- intermetallic Nb5Cr (#65), point defect Cr_Nb[0] (site 3 of 3), 24 atoms/cell: r2SCAN DOS within ~0.4 eV of EF 1.198 states/eV per atom
- Nb2TiVO8 (niobium titanium vanadium oxide) (#44), (100) face, t_film = 10.0 Å: r2SCAN (remark: doubtful: a label or description may not fit the structure that was computed) ionisation energy 4.77 eV
- TlInF3 (C2/m), (110) surface, 8.4 Å film: HSEsol CBM depth below vacuum 2.92 eV
- Ga4N2PAs (#8), (010) face, t_film = 5.3 Å: MACE-MPA-0 (machine-learned potential) E_surf 0.45 J/m2
- intermetallic TiV2 (#227), point defect Vac_Ti[0], 24 atoms/cell: OFR2 DOS within ~0.4 eV of EF 1.483 states/eV per atom
- MgLaNiAl, (110) film, about 8 Å thick (on the ordered crystal's own axes): TASK DOS within ~0.2 eV of EF 0.632 states/eV per atom
- intermetallic Pu2Rh2In (#127), (100) face, t_film = 11.1 Å: LDA E_vac − EF 3.43 eV
- TaVSi (tantalum vanadium silicide) (#129): HSE06 DOS within ~0.4 eV of EF 0.362 states/eV per atom
- Zr2AgZn6 (P6/mmm), neutral Zr vacancy, 27-atom cell, from the pure elements: PBEsol formation energy E_f 2.41 eV
- T′-phase La2CuO4, point defect C_O (6-fold site), 1 out of 20: MACE-MPA-0 (machine-learned potential) substitution energy E_sub 6.06 eV
- Cd5HgS3Se3 (#8), point defect S_i[0], 36 atoms/cell: HSE06 theoretical widest DOS gap near the Fermi level EF 1.312 eV, theoretical HOMO-LUMO energy gap ΔEHL 1.312 eV
- TlMo2O2Cl7 (#2), point defect Sc_Mo (5-fold site), 1 out of 8: r2SCAN (remark: doubtful: it includes the strain energy of another functional's geometry) substitution energy E_sub -0.62 eV
- In2F3 (indium fluoride) (#12), (010) face, t_film = 6.5 Å: PBEsol ionisation energy 5.18 eV
- intermetallic Y2Pt2In (#127): HSE06 theoretical electronic band gap 0.00 eV
- zinc-blende GaN (F-43m), F substituting for N, 1 in 16: LDA (remark: doubtful: it includes the strain energy of another functional's geometry) substitution energy E_sub 0.56 eV
- BaAlSiF (P4/nmm), (101) surface, 11.5 Å film: HSE06 CBM depth below vacuum 3.69 eV
- intermetallic CaY2Cu2Al7 (#166), point defect Ga_Al (6-fold site), 1 out of 28: r²SCAN+rVV10 DOS within ~0.4 eV of EF 0.368 states/eV per atom
- Mg4PdAl, (100) film, about 10 Å thick: r2SCAN (remark: doubtful) DOS within ~0.2 eV of EF 0.423 states/eV per atom
- intermetallic AuCu5Sn4 (#1), point defect V_Cu[0] (next to 2 Au, 3 Cu and 5 Sn), 30-atom cell, chemical potentials of the pure elements: PET-OMAD-S (machine-learned potential) formation energy E_f -0.59 eV
- intermetallic MnNi5 (#65), (010) face, t_film = 5.2 Å: HSE06 DOS within ~0.2 eV of EF 0.225 states/eV per atom, spin polarization near EF 0.15 %, maximum atom-resolved spin moment 3.779 μB
- SiC3O8 (#5): mTASK (remark: doubtful) harmonic mean of the directional hole effective masses 2.840 m₀
- CaOBr (#12), point defect V_Ca[0], 24 atoms/cell: rVV10 net magnetic moment of the simulation cell (spin only) 0.000 μB, maximum atom-resolved spin moment 0.233 μB
- intermetallic HfMn8Al3 (#156), point defect Hf_Al[0] (next to 3 Al, 1 Hf and 12 Mn), 36-atom cell, chemical potentials of the pure elements: PBEsol formation energy E_f -0.42 eV
- V8N (vanadium nitride) (#136), (100) face, t_film = 12.9 Å: HSE06 E_vac − EF 4.84 eV
- Hf2Ge (I4/mcm), (100) surface, 13.1 Å film: HSE06 DOS within ~0.2 eV of EF 0.417 states/eV per atom
- Sr3Hf2O7 (strontium hafnium oxide) (#68), point defect P_O (site 2 of 3), 1 out of 14: MACE-MPA-0 (machine-learned potential) substitution energy E_sub 5.75 eV
- KLaZrSnO6 (#82): r2SCAN enthalpy of formation -2.97 eV per atom
- 2H-GaP, point defect Re_Ga, 12.5% Re substitution: r2SCAN a 3.840 Å, unit cell dimension c 6.331 Å, average nearest-neighbor distance at the 4-coordinate dopant site 2.305 Å, relative change in volume per atom -0.122 %
- intermetallic Ti3Au4 (#139): HSEsol DOS within ~0.2 eV of EF 0.333 states/eV per atom, spin polarization near EF 0.35 %, maximum atom-resolved spin moment 0.637 μB
- ordered Ta0.5Nb0.5C (#187), point defect N_i[0], 32 atoms/cell: r²SCAN+SOC DOS within ~0.4 eV of EF 0.328 states/eV per atom
- quadruple perovskite CaCu3Mn4O12: HSE06 (remark: doubtful) theoretical widest DOS gap near the Fermi level EF 1.213 eV, theoretical HOMO-LUMO energy gap ΔEHL 1.213 eV, maximum atom-resolved spin moment 2.919 μB
- K5H3F2 (#12), (110) face, t_film = 14.6 Å: HSE06 ionisation energy 4.13 eV